Computed values

[WC] Ag4CuIn in Cm, neutral antisite copper on the silver sublattice (Cu_Ag) (next to 8 Ag and 4 In), cell size N_atoms = 36: density of states within about 0.4 eV of the Fermi energy = 0.290 states/eV per atom
[r²SCAN] CoPt2 in I4/mmm: total magnetic moment per atom = 0.91 μ_B/atom
[LDA] KGa3 in F222, neutral gallium vacancy (V_Ga) (4-fold site), in the potassium-rich limit, using a cell of 24 atoms: formation enthalpy = 0.99 eV
[PET-MAD-S 1.6 (machine-learned potential)] LaPd3Ge in Imma: atomic volume = 20.0 A^3/atom
[HSE06] LiAlTe2 (110) in I-42d, slab thickness = 6.7 Å: average distance from each atom to its closest neighbor = 2.586 Å, vertical distance between the film's topmost and bottommost nuclei = 5.132 Å, minimum distance between any two atoms = 2.465 Å
[mBEEF] BeCdZnTe3 (11-20) in P3m1, slab thickness = 8.5 Å: IP = 5.73 eV
[r²SCAN] FrRb4H5 in Immm: calculated lowest direct band-gap energy E_dir = 2.943 eV
[r²SCAN] Mg2PdGa8 in P4/mmm, neutral antisite palladium on the magnesium sublattice (Pd_Mg), 33-atom host supercell, chemical potentials taken from the elemental phases: formation enthalpy = -0.42 eV